Computed values

At the PET-OMATPES scaled to r2SCAN, in a cluster expansion on structures that the potential relaxed and DFT didn't level, Heusler Co$_2$NbAl (pair: Al Nb) shows a share of antisites at 1000 K by a learned potential's cluster expansion, scaled to DFT of 0.0 % and an ordering energy by a learned potential's cluster expansion, scaled to DFT of 136 meV per atom.
According to PET-OMATPES scaled to r2SCAN, in a cluster expansion on structures that the potential relaxed and DFT didn't, zirconium nickel tin half-Heusler (pair: Sn Zr) has a share of antisites at 1000 K by a learned potential's cluster expansion, scaled to DFT of 0.0 % and an ordering energy by a learned potential's cluster expansion, scaled to DFT of 480 meV per atom.